HSE06-D3(BJ)//r2SCAN+rVV10 run on α-cristobalite SiO2(101) with 4.9 single Si-OH groups per nm², reaction O-SiH(NMe2)2* + OH → O-Si(NMe2)2(OH)* + H (ligand's substitution by a radical; following O-H* + SiH(NMe2)3 → O-SiH(NMe2)2* + HNMe2; the grafted Si is bonded to one O of the surface), A = 1.63 nm² per surface cell (remark: not checked against measurements; the surface has already gained unpaired spins) finished: adsorption energy before reaction (negative if bound) = -1.51 eV
ωB97M-V//r2SCAN+rVV10 with a CCSD(T) cluster correction run on Cl/Si(001)-(2×1), reaction SiCl2(g) + Cl* → SiCl3* (insertion in a surface bond) at a surface Si atom, A = 2.36 nm² per surface cell (remark: not checked against measurements) finished: adsorption energy before reaction (negative if bound) = -0.29 eV, reaction energy from separated reactants to product = -1.63 eV
r2SCAN+rVV10 run on bare Si(001)-2×1 capped with three atomic layers of Ge, reaction AsH3(g) → AsH2* + H* (dissociative adsorption) at the two atoms of one dimer (bare Ge and bare Ge), A = 2.36 nm² per surface cell (remark: not checked against measurements) finished: adsorption energy before reaction (negative if bound) = -0.84 eV, reaction energy from separated reactants to product = -1.73 eV
RPBE//r2SCAN+rVV10 run on fluorine-terminated m-HfO2(-111) with a F surface density of 18.3 nm⁻², ligand transfer F* + Hhfac → hfac* + HF, which hands hfac to a top Hf atom (originally bonded to 5 F and 3 O), surface area of 1.31 nm² per cell (remark: not checked against measurements; the starting site has a lower form; the surface is metastable, as it has a lower form) finished: adsorption energy before reaction (negative if bound) = 0.72 eV, energy change of reaction, separated reactants to products after desorption = 1.16 eV, energy of the adsorbed product state with respect to the separated reactants = 1.29 eV
RPBE//r2SCAN+rVV10 run on β-Si3N4(0001) with mixed NH2 (6.0 per nm²) and NH (6.0 per nm²) termination, reaction N-SiCl3* + NH3 → N-SiCl2(NH2)* + HCl (co-reactant's ligand exchange; following N-H* + SiCl4 → N-SiCl3* + HCl; the grafted Si is bonded to one NH of the surface), A = 1.50 nm² per surface cell (remark: not checked against measurements) finished: adsorption energy before reaction (negative if bound) = 0.24 eV, energy change on going from the separated reactants to the separated products = 0.28 eV, pre-desorption reaction energy, from separated reactants to adsorbed products = -0.33 eV, desorption energy of the gaseous product = 0.61 eV
r2SCAN+rVV10 run on 2×1-reconstructed clean Ge(001), reaction SiH4(g) → SiH3* + H* (dissociative adsorption) at the two atoms of one dimer (bare Ge and bare Ge), A = 2.56 nm² per surface cell (remark: not checked against measurements) finished: adsorption energy before reaction (negative if bound) = -0.37 eV, reaction energy from separated reactants to product = -1.54 eV